Computed values

orthorhombic ordered Mg0.5Zn0.5S [Pnma], (001) surface, 6.9 Å film; r2SCAN; E_surf 0.4 J m⁻²